Computed values

## trigonal LaPtI (No. 164), two-dimensional structure, 1L nanosheet
PET-MAD-S 1.6+D3(BJ) (machine-learned potential) results
formation energy: -1.5 eV/atom

## monoclinic Ba$_{2}$Mg$_{3}$Pt$_{2}$ (No. 12)
BEEF-vdW results
remark: doubtful: it includes the strain energy of another functional's geometry
formation energy: -0.6 eV/atom

## cubic Be$_{3}$CuS$_{4}$ (No. 215)
GAM results
formation energy: -0.3 eV/atom

## monoclinic ordered HfS$_{0.5}$Se$_{1.5}$ (No. 10)
r2SCAN+D3(BJ) results
formation energy: -1.6 eV/atom